First-principles data

| compound | symmetry | system | theory | remark | result |
|---|---|---|---|---|---|
| ordered Mg$_{0.5}$Hg$_{0.5}$Te | Pmn2$_1$, orthorhombic | at a pressure of 2 GPa | r2SCAN | without LO-TO splitting | highest Γ-point phonon frequency 280 1/cm |
| ZrAl$_2$Ga | I4/mmm, tetragonal | - | LDA | - | formation energy per atom -0.54 eV atom⁻¹ |
| PtSe | P4$_2$/mmc, tetragonal | - | r2SCAN | without LO-TO splitting | highest Γ-point phonon frequency 286 1/cm |
| ZrP$_2$O$_6$F$_2$ | P$\bar{3}$m1, trigonal | - | rVV10 | - | G$_H$ 29.30 GPa; Hill Young's modulus E$_H$ 69.87 GPa; elastic tensor component C$_{11}$ 162.5 GPa; elastic tensor component C$_{12}$ 54.58 GPa; elastic tensor component C$_{13}$ 18.53 GPa |
| AgRbK2OI2 | I4mm | - | r2SCAN | doubtful | hole effective mass (harmonic mean over directions) 2.907 m_e |
| ordered Sn$_{0.3}$Si$_{0.7}$ | Imm2, orthorhombic | - | r2SCAN | - | wavenumber of the lowest-lying optical phonon at the Brillouin zone centre (negative if imaginary) 44.85 1/cm |
| Ta$_2$NbMoC$_3$ | R3m, rhombohedral | - | SG4 | - | volume per atom 11.8 Å3/atom |
| D022 titanium trialuminide | - | - | HSE06 | - | volume per atom 15.7 Å3/atom |
| Au$_6$MgAl | Fm$\bar{3}$m, cubic | - | EAM (force field) | without LO-TO splitting | highest Γ-point phonon frequency 323 1/cm |
| Hg6S3Se2Te | P3m1 | - | r2SCAN | - | formation energy per atom -0.21 eV atom⁻¹ |
| Na$_5$PS | P4/mmm, tetragonal | - | HSE06 | - | calculated bandgap 1.36 eV |
| Sr$_4$ZnCuO$_6$ | C2/m, monoclinic | - | r2SCAN | - | net magnetization 0.08 μB/atom |
| Mo$_2$Pt$_3$Ag$_3$ | Amm2, orthorhombic | - | HSE06 | doubtful: it includes the strain energy of another functional's geometry | formation energy per atom 0.29 eV atom⁻¹ |
| HfSiC$_2$ | P3m1, trigonal | - | mBJ | - | m$_e$* 0.42 m_e |
| In$_2$Ga$_3$P$_3$Te$_2$Se | Pmm2, orthorhombic | - | HSE06 | - | calculated bandgap 1.02 eV |
| Au$_2$CrO$_2$ | P$\bar{3}$m1, trigonal | +0.5% isotropic strain within the (0001) plane | LDA | doubtful | density of states N(E) averaged over approximately E$_F$ ± 0.2 eV 0.488 states/eV per atom |
| ordered Mg$_2$Si$_{0.5}$Ge$_{0.5}$O$_4$ | P3m1, trigonal | - | rigid-ion Morse (force field) | - | G$_H$ 49.31 GPa; Hill Young's modulus E$_H$ 128.6 GPa; highest zone-center phonon frequency of the computed cell 886.7 1/cm; energy of mixing ΔE$_{mix}$ (reference states: Mg$_2$SiO$_4$ and Mg$_2$GeO$_4$, both in space group P$\bar{3}$m1) 1.115 meV per atom; Hill-averaged Poisson ratio 0.304; longitudinal acoustic velocity (polycrystalline average) 7.094 km/s |
| Ca$_2$Mg$_3$Ag | R$\bar{3}$m, rhombohedral | - | r2SCAN | - | electrical resistivity at 300 K 8.7 uOhm cm |
| TaNbSb2 | Pmm2 | - | HSE06 | without LO-TO splitting | highest Γ-point phonon frequency 243 1/cm |
| LaPbSbO6 | P312 | at 5 GPa | evGW0@PBEsol | - | calculated minimum vertical band gap 4.170 eV |
| ordered Mg$_{0.5}$Zn$_{0.5}$Se | P$\bar{4}$m2, tetragonal | superlattice, 2/2 stacking | r2SCAN | - | volume per atom 24.4 Å3/atom |
| ordered CdSe$_{0.5}$Te$_{0.5}$ | P3m1, trigonal | - | PBEsol | - | wavenumber of the lowest-lying optical phonon at the Brillouin zone centre (negative if imaginary) 19.01 1/cm |
| ordered CuGa$_{0.5}$Al$_{0.5}$Se$_{0.5}$S$_{1.5}$ | P1, triclinic | - | HISS | - | m$_e$* 0.23 m_e |
| Li$_2$GaBS$_4$ | I$\bar{4}$, tetragonal | - | r2SCAN | - | wavenumber of the lowest-lying optical phonon at the Brillouin zone centre (negative if imaginary) 135.3 1/cm |